L12 VPd3
functional: SevenNet-l3i5 (machine-learned potential)
lowest optical phonon at the zone centre (negative if imaginary): 59.36 cm⁻¹

rhombohedral AgNaSn2Br6 in R3, rhombohedral, cell parameters taken from AgNaSn2Cl6
functional: SevenNet-0 (machine-learned potential)
lowest optical phonon at the zone centre (negative if imaginary): 21.97 cm⁻¹